Simulation summary

crystal, space group, case, method, remark, result
tetragonal intermetallic Hf2Pd3Ag, P4mm, "+1% uniaxial deformation along [001], cell otherwise fixed", PBEsol, -, lowest optical phonon at the zone centre (negative if imaginary) 78.09 cm⁻¹
rhombohedral cadmium lead tin sulfide (Cd2Pb2SnS5), R3m, lattice fixed to that of Mg2Pb2SnS5, PBEsol, -, lowest optical phonon at the zone centre (negative if imaginary) 39.46 cm⁻¹
L10 TaIr, -, +1.5% [100] uniaxial strain, r2SCAN, -, lowest optical phonon at the zone centre (negative if imaginary) 121.2 cm⁻¹
tetragonal platinum palladium silicide (Pt4Pd3Si), I4/mmm, -, HSE06, -, lowest optical phonon at the zone centre (negative if imaginary) 70.66 cm⁻¹
Al4NP3, R3m, -, HSE06, -, lowest optical phonon at the zone centre (negative if imaginary) 87.56 cm⁻¹
cubic intermetallic TiTaMnNi, F-43m, (001)-plane biaxial strain: +0.5%, PBEsol, -, lowest optical phonon at the zone centre (negative if imaginary) 172.3 cm⁻¹
Ca2SnGeTe4, P2/m, -, B3LYP, -, lowest optical phonon at the zone centre (negative if imaginary) -60.94 cm⁻¹
triclinic Tl2SiSe3, P-1, (001)-plane biaxial strain: -1.6%, SevenNet-0 (machine-learned potential), -, lowest optical phonon at the zone centre (negative if imaginary) 15.22 cm⁻¹
tetragonal yttrium lutetium mercury oxide (YLuHgO2), I4mm, lattice fixed to that of YLuAgO2, r2SCAN, -, lowest optical phonon at the zone centre (negative if imaginary) 67.86 cm⁻¹
tetragonal intermetallic ZnTl2, I4/mcm, lattice fixed to that of ZnIn2, vdW-DF-cx, -, lowest optical phonon at the zone centre (negative if imaginary) 41.36 cm⁻¹
monoclinic lanthanum gallium selenide (LaGaSe2), P21, 4 GPa, r2SCAN, -, lowest optical phonon at the zone centre (negative if imaginary) 56.14 cm⁻¹
tetragonal intermetallic NbVMo2, P4/mmm, -, MACE-MPA-0 (machine-learned potential), -, lowest optical phonon at the zone centre (negative if imaginary) 166.2 cm⁻¹
tetragonal cadmium tin lead arsenide (Cd2SnPbAs4), I-42m, -, PBEsol, "metallic, and in good metals electrons carry most of the heat; the lattice part leaves out scattering by electrons, so may be too high", lowest optical phonon at the zone centre (negative if imaginary) 37.18 cm⁻¹; mean lattice thermal conductivity at 300 K 6.582 W/(m K); lattice thermal conductivity across the c axis at 300 K 6.937 W/(m K); lattice thermal conductivity along the c axis at 300 K 5.872 W/(m K); mean lattice thermal conductivity at 300 K with a single isotope of each element 6.658 W/(m K)
monoclinic ordered CuIn0.5Al0.5O2, C2/m, -, PBEsol, -, lowest optical phonon at the zone centre (negative if imaginary) 104.7 cm⁻¹
B3 beryllium selenide, -, (111)-plane biaxial strain: -2.4%, CAM-B3LYP, -, lowest optical phonon at the zone centre (negative if imaginary) 519.5 cm⁻¹
HgCd2Zn3Te6, P3m1, -, PET-OMat-S (machine-learned potential), -, lowest optical phonon at the zone centre (negative if imaginary) 18.09 cm⁻¹